a collision-limit estimate on ωB97M(2)//PBE0-D3(BJ) gives the gas-phase reaction SbMe2(NEtMe) → SbMe2 + NEtMe (remark: not checked against measurements) an upper-limit estimate of log10(k∞ / s⁻¹) at T = 200 °C of -5.5, an upper-limit estimate of log10(k∞ / s⁻¹) at T = 300 °C of -1.1 and an upper-limit estimate of log10(k∞ / s⁻¹) at T = 400 °C of 1.9. r2SCAN-D4//PBE0-D3(BJ) gives the gas-phase reaction SnEt2 → SnEt + Et a reaction enthalpy for bond cleavage at 298 K of 190.4 kJ mol⁻¹. CCSD(T)//PBE0-D3(BJ) predicts that the gas-phase reaction AsH2(NiPr2) → AsH2 + NiPr2 (remark: not checked against measurements) has a reaction enthalpy for bond cleavage at 298 K of 214.7 kJ mol⁻¹. ωB97M-V/SMD//B3LYP-D4 predicts that the first transition state in the aqueous cleavage of the Si-N bond of Si(NHSiH3)(OSiH3)(OH)-NHSiH3 (a cluster model of silicon oxynitride) by F⁻ (3 further explicit waters, etchant at 1 mol/L, associative path; at this point: Si-F forms) has a Si-N Wiberg bond order (bond to the leaving group) of 0.73, an intrinsic atomic orbital (IAO) charge on the Si center of 1.82 e, a net atomic charge of the leaving N from IAO population analysis of -1.18 e and a Si-F Wiberg bond order (forming bond) of 0.14. transition-state theory on optB88-vdW//r2SCAN+rVV10 predicts that the reaction [C6H5S]* + HfCl4 → Cl* + [C6H5S]HfCl3 at a full inhibitor layer of benzenethiol (bound by PhSH → C6H5S* + ½ H2; 5.4 per nm²), less one molecule per cell, on clean (111) surface of copper (supercell area 1.48 nm², p_gas = 10 Pa) (remark: not checked against measurements; from a constrained structure, not a true saddle; the products lie above the transition state; the top may be a constrained point on the way into the layer; with estimated vibrations) has a log10 of the site-normalised net rate (s⁻¹) at 150 °C, parallel reactions not considered of -9.0, a log10 of the site-normalised net rate (s⁻¹) at 250 °C, parallel reactions not considered of -7.3 and a log10 of the site-normalised net rate (s⁻¹) at 350 °C, parallel reactions not considered of -6.1. ωB97M-V//ωB97X-D3(BJ) gives gaseous InH2(OSiMe3) (name: dihydrido(trimethylsiloxo)indium) an energy change of the cation on relaxation from the neutral geometry of -0.95 eV and an energy of the relaxed anion relative to the anion at the neutral geometry of -0.65 eV. RPBE + transition-state theory with a kT/h prefactor predicts that a Ga dangling bond back-bonded to three N atoms near the Al2O3/Al0.25Ga0.75N(0001) interface (0.9 Å into the Al0.25Ga0.75N from interface 1, the Ga face, (0001), of Al0.25Ga0.75N against Al2O3, total charge 0, reaction: Ga-H + H2O → Ga-OH + H2) (remark: one path at one site in one model; not checked against measurements) has a log10 kf (kf in s⁻¹, ZPE-corrected) at 125 °C of 3.4 and a log10 kf (kf in s⁻¹, ZPE-corrected) at 400 °C of 7.5. r2SCAN+rVV10 gives a vacuum-separated ZrO2 (011) slab containing 8 cation layers and constructed from the monoclinic structure (space group P21/c) (38 Å² surface cell, 3 NH3 added to each of the top and bottom faces) (remark: not checked against measurements) a bulk-referenced out-of-plane strain between cation planes 1 and 2 (labeled from the surface, two-face average) of -2.9 %, a bulk-referenced out-of-plane strain between cation planes 2 and 3 (labeled from the surface, two-face average) of 0.6 %, a bulk-referenced out-of-plane strain between cation planes 3 and 4 (labeled from the surface, two-face average) of 0.2 % and a bulk-referenced out-of-plane strain between cation planes 4 and 5 (labeled from the surface, two-face average) of 0.5 %. HSE06 gives substitutional fluorine on the phosphorus site (FP) in cubic ordered InAs0.25P0.75 (space group P-43m) (ordered alloy, chemical potentials referenced to the elemental phases) (remark: not checked against measurements) a defect formation energy with EF halfway between the VBM and CBM of -1.56 eV, a favored charge state for the Fermi level at the gap center of 0.00 e, a formation energy at the VBM for charge state +2 of -2.66 eV and a formation energy at the VBM for charge state 0 of -1.56 eV. r2SCAN+rVV10 gives Au(111) under 1.5% of biaxial compression an E_vac − EF of 5.19 eV. one-shot HSE06 on r2SCAN+rVV10 orbitals and geometries gives a substrate-free HfO2 film with a thickness of 6 cation layers, cut parallel to the (001) plane of the polar Pca21 crystal (polar c axis, +1.5% in-plane biaxial strain, unpassivated, face labels refer to the polarization before relaxation) (remark: not checked against measurements; the film left that phase as it relaxed, and what it became depends on the search) a surface excess energy per unit area, averaged over both sides and referenced to the equally strained crystal of 1.405 J m-2 and an E_rel (ref. bulk m-phase, P21/c, at zero strain) of 486.3 meV per cation. RPBE//rev-vdW-DF2 predicts that CCHO on Ru(10-11) (remark: the same calculation in rev-vdW-DF2 missed its lab check) has a formation energy relative to CH4(g), H2O(g) and H2(g) of 2.81 eV. r2SCAN+rVV10 predicts that the reaction O-H* + Si(nPr)(OMe)3 → O-Si(nPr)(OMe)2* + MeOH (Si(nPr)(OMe)3 = trimethoxy(propyl)silane) on TiN(111) capped by 1 ML O in the next-layer N positions, with one in three O bearing H (in-plane cell area 0.93 nm²) (remark: not checked against measurements) has an adsorbed-product state energy with respect to the isolated reactants of -1.38 eV, a ΔE_rxn (separated reactants → separated products) of -0.77 eV and a by-product desorption energy of 0.61 eV. r2SCAN gives interstitial H in amorphous In2O3 (charge -1, as a hydroxyl whose O is bonded to In at 2.31 Å, In at 2.32 Å, In at 2.49 Å, with the next O 2.21 Å from H) (remark: a learned potential made the glass; this method's wavenumbers just missed their lab check) a harmonic O–H bond-stretching wavenumber of 3650 cm-1, an O-H bond length of 0.970 angstrom and a Bader charge of the hydrogen atom of 0.55 e. LAK on r2SCAN geometries gives an O atom (bonded to 1 In and 2 Ga; 2.41 Å from the defect) at interstitial H (charge +1; as a hydroxyl; nearest metals Ga at 2.5 Å, In at 2.7 Å, Ga at 2.8 Å, In at 3.1 Å and Ga at 3.2 Å) in a-InGaZnO (In:Ga:Zn = 1:4:1) (remark: such values missed their lab check; a learned potential made the glass) a ¹⁷O QCC (C_Q) of 3.67 MHz. CCSD(T) with measured sublimation enthalpies and rev-vdW-DF2's formation energy of the solid gives the reaction 2 NiCp2(g) + SiHCl3(g) + 3 H2(g) → Ni2Si(s) + 4 CpH(g) + 3 HCl(g) an enthalpy of reaction at 298 K of 0.24 eV.